Calculated properties

When the reaction H(g) + NH2* → NH* + H2(g) (abstraction by a radical) at a surface Si atom on 3C-SiC(001)-2x1, H-covered except at the site (a neighbouring Si bears H, 1.52 nm² cell) is calculated with RPBE//r2SCAN+rVV10 (remark: not checked against measurements; an electron probably moves on adsorption; the surface has already gained unpaired spins), the adsorption energy prior to reaction, negative for binding is -0.64 eV.

When the Y_Al–Li_Al pair in wurtzite AlN (charge -1, spin 1/2, about Cs symmetry, nucleus: Al with 4 N at 1.84 to 1.91 Å, 4.67 Å from the atom with the most spin, mean of 2 alike) is calculated with PBEsol on HSE06 geometries, the aluminum-27 nuclear quadrupole coupling eQV_zz/h is -3.37 MHz and the atomic spin population (Voronoi partitioning) is 0.005 electrons.

When the v_N–Al_Si pair in beta-Si3N4 (on the N site with 3 Si neighbours at a mean 1.73 Å, net spin 0 μB at charge +2 and 1 μB at charge +1) is calculated with HSE06 hybrid DFT (remark: one charge is never the lowest (negative U)), the E(2+/+) - E_VBM is 1.43 eV and the E_CBM - E(2+/+) is 4.34 eV.

We ran LAK with a full core hole on r2SCAN geometries on an O atom (neighbours Ga at 1.89 Å (which has 4 O), Ga at 1.92 Å (5 O), Ga at 2.05 Å (5 O), Ga at 2.07 Å (6 O)) in low-density a-InGaZnO4 (ρ = 5.53 g/cm³) (defect-free, quenched sample 7, 1 eV broadening, energy scale calibrated to ZnO's measured peak) (remark: such values missed their lab check; a learned potential made the glass) and found that its O K-edge onset energy (σ = 0.25 Mb) is 533.41 eV, its intensity-weighted mean energy of the O K-edge absorption (528–548 eV) is 539.07 eV, its position of the 1st of 2 absorption peaks at the O K edge is 535.5 eV and its O K-edge absorption peak energy (2nd of 2 peaks) is 538.5 eV.

We ran r2SCAN+rVV10 on the diamond(100)-(2×1) surface with H on both atoms of every dimer, one each, following adsorption of 3.0 HCl per nm² (1.01 nm² cell) (remark: a rebuilt layer, which a real surface needn't reach) and found that its mean QTAIM (Bader) atomic charge of added H bonded to 1 Cl is 0.34 e and its mean H-Cl bond length for added hydrogen bonded to 1 Cl is 1.303 Å.

When *CHC(O)CHC(O)O → *CC(O)CHC(O)O + *H over Pt(111) is calculated with r2SCAN+rVV10//rev-vdW-DF2 (remark: the same calculation in rev-vdW-DF2 missed its lab check), the activation barrier relative to the adsorbed reactant is 0.83 eV.

When the transition state of the gas-phase oxidative addition IrH(CO)3 + CH3OH → IrH2(CH3O)(CO)3 (singlet path) is calculated with ωB97X-D3(BJ), the O···H separation in the bond undergoing cleavage is 1.37 Å, the breaking-bond O-H MBO is 0.35, the length of the forming Ir–O bond is 2.14 Å, the MBO(Ir···O) for the bond being formed is 0.44, the length of the forming Ir–H bond is 1.67 Å and the MBO(Ir···H) for the bond being formed is 0.53.

When F diffusion into the Si-terminated ZrSi2(021) surface (axes c < a < b, the most weakly bound atom of an adsorbed layer of 4.9 F atoms/nm² (3 per cell), with the others left on the surface, from its most stable site up to 2.58 Å deep to that 2.58 to 5.16 Å deep) is calculated with BEEF-vdW on rescaled rev-vdW-DF2 geometries (remark: not checked against measurements; metastable, as a structure with another adatom moved lies lower; the saddle leads to a state with another adatom moved; not the effective barrier, as the route passes a lower minimum that would trap the atom), the energy of the saddle point relative to the starting site, without zero-point energy is 0.43 eV.

When SiH3N(CH3)2* → SiH2N(CH3)2* + H* on the Si-terminated Mo3Si(110) surface with 3.7 PF3/nm² preadsorbed (1.35 nm² cell) is calculated with optB88-vdW//rev-vdW-DF2 (remark: the same calculation in rev-vdW-DF2 missed its lab check on clean surfaces' barriers; the layer rearranges into a higher form than its reference, and a lower one may exist), the activation barrier relative to the adsorbed reactant is 0.13 eV, the energy of the activated complex relative to the reactant in the gas phase is -1.20 eV and the TS energy shift, covered minus clean surface, gas-referenced is 0.77 eV.

We ran r2SCAN+rVV10 on the etch step (*Si)(*SiH)2Si• + SF4(g) → (*Si)(*SiH)2SiF + SF3(g) (the dangling bond taking F from SF4) on Si(110) surface with each topmost Si atom bonded to one H atom (1.25 nm² cell) (remark: this method missed its lab check on barriers; semilocal DFT tends to lower or remove radicals' barriers) and found that its energy barrier from the adsorbed reactants to the transition state is 0.42 eV, its barrier height relative to the separated reactants is -0.07 eV, its transition-state energy relative to the adsorbed products is 1.86 eV and its overall activation barrier including desorption (largest uphill energy difference from any state to a later one) is 0.42 eV.

When the surface reaction N2H4* → NH2NH* + H* over Ru(10-15) at a Me-amd coverage of 2.4 per nm² (1.69 nm² cell, Me-amd: N,N'-dimethylacetamidinate) is calculated with rev-vdW-DF2 (remark: not checked against measurements), the reaction energy relative to isolated adsorbed species, without coadsorbate interactions is -0.32 eV.

We ran DFT (PBEsol) on the band of the rock of CH3 bonded to In (mixed with the motion of the slab's own bonds; 3 modes per cell) at the reacting site after the step O-SiMe3* + InMe3 → O-InMe2* + SiMe4 (earlier: SiMe3(NMe2) binds at O-H and loses NMe2 as HNMe2) on α-cristobalite SiO2(101) with 4.9 single silanols per nm² (1.6 nm² cell) (remark: such values missed their lab check in r2SCAN+rVV10; another conformer than in r2SCAN+rVV10; the product may have lower forms; less sure, as it couples to atoms that were held) and found that its intensity-weighted mean harmonic frequency is 719 1/cm.

When a C atom (in C2H5; bonded to 2 H and C, and to Al of the surface; one of 2 alike) of the adsorbed product of the step ZnEt* → Zn* + Et* (earlier: ZnEt2 dissociates at its bond to Et) on bare Al(111) surface (coverage 0.91 per nm²) is calculated with PBEsol ΔSCF on r2SCAN+rVV10 geometries (remark: not checked against measurements; the product may have lower forms), the C 1s core-level shift vs. C bonded to 3 H and C in gaseous DEZ (adsorbate-free surface work function added) is -2.91 eV.

We ran optB86b-vdW on r2SCAN geometries on Y_Hf in HfB2 [P6/mmm] (rich limits set by the pure elements or spontaneous vacancies, ignoring other compounds) (remark: not checked against measurements; may not be converged with the cell's size) and found that its solution energy of Y under Hf-rich conditions, relative to bulk Y is 1.12 eV and its solution energy of Y under B-rich conditions, relative to bulk Y is -2.01 eV.

We ran r2SCAN meta-GGA on Mg on B's site next to N on B's site in h-BN [P63/mmc] (at the measured lattice, charge 0, C1 symmetry, atom: the defect's N, with 3 N as neighbours) and found that its on-site force constant along the stiffest axis (all other atoms fixed) is 61.4 eV/Å², its intermediate principal value of the onsite force-constant tensor Φ_ii (all other atoms clamped) is 48.6 eV/Å² and its on-site force constant along the softest direction (all other atoms fixed) is 4.95 eV/Å².

We ran rev-vdW-DF2 on adsorbed SiH2Cl on iPr-dad-precovered (0.6 nm⁻²) Ni/Si-terminated NiSi(111) (1.54 nm² cell, iPr-dad: 1,4-diisopropyl-1,4-diazabutadiene) (remark: this method missed its lab check on clean surfaces) and found that its ΔE_form with SiH4, HCl and H2 gases as the energy reference is -1.84 eV.

When a Ga atom (with a share of the trapped electrons; neighbours O at 1.90, 1.97 and 2.02 Å; nearest metal In at 3.17 Å; 1.74 Å from the defect) at an O vacancy (charge 0; the missing O was bonded to 1 In and 2 Ga; nearest metals Ga at 1.7 Å, Ga at 2.0 Å, In at 2.4 Å, In at 2.9 Å and Ga at 3.7 Å) in amorphous In-Ga oxide (In:Ga = 2:1) is calculated with r2SCAN ΔSCF (remark: not checked against measurements; a learned potential made the glass; it may ionize in a larger cell), the Ga 2p chemical shift in binding energy, referenced to the average of all Ga sites in the defect-free film is -0.87 eV.

When an O atom (bonded to 1 Ga and 3 Zn; 2.92 Å from the defect) at an O vacancy (charge 0; the missing O was bonded to 4 Zn; nearest metals Zn at 1.7 Å, Zn at 1.8 Å, Zn at 2.0 Å, Zn at 3.1 Å and Zn at 3.3 Å) in a-GaZnO (Ga:Zn = 1:2) is calculated with HSE06 on r2SCAN geometries (remark: such values missed their lab check; a learned potential made the glass), the NQCC C_Q for ¹⁷O is 3.70 MHz.

We ran LAK on r2SCAN geometries on an In atom (bonded to 5 O; 3.48 Å from the defect) at an O vacancy (charge +2; the missing O was bonded to 4 In; nearest metals In at 2.3 Å, In at 2.5 Å, In at 2.6 Å, Zn at 3.2 Å and In at 3.4 Å) in amorphous phase of In-Ga-Zn-O with 4:2:3 cation stoichiometry (remark: such values missed their lab check, which had only other elements; a learned potential made the glass) and found that its C_Q(¹¹⁵In) is 91 MHz.

We ran HISS on N at the O site near the SiO2-on-Al0.25Ga0.75N polar-face interfaces (5.5 Å into the amorphous SiO2 from interface 2, the N face, (000-1), of Al0.25Ga0.75N against SiO2, at a site bonded to 2 Si) (remark: one site in one model; not converged with the cell's size; an unsure charge correction; the same calculation in HSE06 missed its lab check) and found that its thermodynamic charge transition level ε(+3/+2) referenced to the Al0.25Ga0.75N valence band maximum is 0.62 eV.

When an O atom (neighbours In at 2.06 Å (which has 5 O), In at 2.07 Å (6 O), In at 2.15 Å (6 O)) in a-InZnO (In:Zn = 5:1) (defect-free, quenched sample 7, 1 eV broadening, energy scale calibrated to ZnO's measured peak) is calculated with LAK with a full core hole on r2SCAN geometries (remark: not checked against measurements; a learned potential made the glass), the O K-edge absorption cross section at the 1st of 2 peaks is 1.18 Mb and the O K-edge absorption cross section at the 2nd of 2 peaks is 0.68 Mb.

When an O atom (bonded to 1 Ga and 3 Zn; 2.49 Å from the defect) at interstitial H (charge -1; as H on metal; nearest metals In at 1.8 Å, In at 2.2 Å, Ga at 2.7 Å, Zn at 2.8 Å and Ga at 2.9 Å) in amorphous In-Ga-Zn oxide (In:Ga:Zn = 2:1:2) is calculated with r2SCAN meta-GGA (remark: such values missed their lab check; a learned potential made the glass; usually not the lowest form at this charge; the sign means little, as η is near 1), the NQCC C_Q for ¹⁷O is 3.35 MHz and the electric-field-gradient (EFG) asymmetry η is 0.90.

We ran r2SCAN meta-GGA on an In atom (bonded to 6 O; to 7 O without the defect; 2.45 Å from the defect) at an O vacancy (charge +2; the missing O was bonded to 2 In and 2 Ga; nearest metals In at 2.0 Å, Ga at 2.3 Å, Ga at 2.4 Å, In at 2.5 Å and In at 3.5 Å) in a-InGaO (In:Ga = 1:2) (remark: not checked against measurements; a learned potential made the glass; without the cell's charged background, about 0.2 eV higher per unit of positive charge; with the core hole its sign may differ) and found that its initial-state In 1s binding energy relative to the average for indium in the defect-free film is 0.14 eV and its initial-state In 1s core-level binding energy shift relative to the same atom in the defect-free structure is 0.16 eV.

We ran r2SCAN on PBEsol geometries on anti-site disordering in AlCo [Pm-3m] (long-range order parameter 0.75, where 1 is ordered and 0 random, begun with parallel moments) (remark: from only two cells; this functional tends to overestimate metals' moments) and found that its density of states at the Fermi level is 0.38 states/(eV atom) and its energy per atom relative to the perfect crystal is 0.156 eV/atom.

When Ga-site Sn at a full basal ⟨a⟩ screw dislocation in GaN [P6_3mc] (Burgers vector 1/3⟨11-20⟩, line along ⟨11-20⟩, core structure: shuffle set, in the middle of a six-membered ring, one defect per 12.7 Å of line) is calculated with HSE06 on r2SCAN geometries (remark: the same calculation in r2SCAN missed its lab check in Si), the binding energy to the dislocation in charge state +1 (positive = attractive) is 0.53 eV.

When Y/Mo co-substituted HfO2 (monoclinic, P21/c) with cation fractions of 6.25% and 3.12%, respectively (stress-free, one quasi-random Hf29Y2MoO64 cell) is calculated with HSE06 hybrid DFT (remark: not checked against measurements), the computed electronic band gap (counting any defect levels) is 3.21 eV.

When the Sr_Zr–C_O pair in monoclinic ZrO2 [P2_1/c] (in its lowest form at each charge) is calculated with HSE06 hybrid DFT (remark: the supercell may bias an open shell's anisotropy; not checked against measurements), the ΔE_f (q = -1, E_F = E_VBM) at a hydrostatic volume change ΔV/V_0 = -1.5% is 311 meV, the ΔE_f (q = -1, E_F = E_VBM) at a hydrostatic volume change ΔV/V_0 = +1.5% is -296 meV, the change in defect formation energy at -2% biaxial strain in the (001) plane for charge state -1, with the Fermi level at the VBM is 796 meV, the change in defect formation energy at +2% biaxial strain in the (001) plane for charge state -1, with the Fermi level at the VBM is -780 meV, the change in defect formation energy at -1% strain under uniaxial stress along [100], charge state -1, Fermi level at the VBM is 180 meV and the change in defect formation energy at +1% strain under uniaxial stress along [100], charge state -1, Fermi level at the VBM is -188 meV.

We ran CCSD(T) with measured sublimation enthalpies on the reaction WH2Cp2(g) + 4 CH3CH2OH(g) → W(s) + 4 CH3CHO(g) + 5 C2H4(g) and found that its reaction enthalpy at 298 K is 2.80 eV.

We ran r2SCAN+rVV10 on rev-vdW-DF2 geometries on an ordered monolayer of the thiol C8H18S (R-SH → RS* + H*, R = octyl, H* on a surface anion) on pristine α-Al2O3(1-102) (4.11 molecules per nm², 1 per cell) (remark: this kind of calculation missed its lab check; such changes were mostly too negative) and found that its change in work function after coating, taken as the vacuum-level step with band bending neglected is 0.32 eV.

When Al(CH3)3 on Al/Ir-terminated IrAl(110) with 2.9 preadsorbed CH2CHCH2 per nm² (1.02 nm² cell) is calculated with optB88-vdW//rev-vdW-DF2 (remark: the same calculation in rev-vdW-DF2 missed its lab check on clean surfaces; a bond is so stretched that an adsorbate may be little more than its pieces; an adsorbed state may be short-lived; it may split as it lands), the adsorption energy ΔE_ads (exothermic negative) is -1.50 eV and the adsorption energy relative to that on the clean surface (positive = destabilized) is 0.26 eV.

When an ordered monolayer of the phosphonic acid C18H39O3P (R-PO(OH)2 → RPO3H* + ½ H2, R = octadecyl) on bare Nb(110) (5.21 molecules per nm², 2 per cell) is calculated with rev-vdW-DF2 (remark: this kind of calculation missed its lab check; such changes were mostly too negative), the change in work function after coating (Δφ) is -2.39 eV.

We ran r2SCAN+rVV10 on a single W adatom on two layers of pseudomorphic Pd on Mo(110) (remark: not checked against measurements; a lower site may have been missed; the adatom is metastable, as it's lower once it enters or rearranges the surface; it may sink or react before it hops; the adatom is partly embedded, or the surface buckles under it; the added element's arrangement is assumed) and found that its hopping diffusion barrier E_hop along the lowest-barrier direction is 0.570 eV.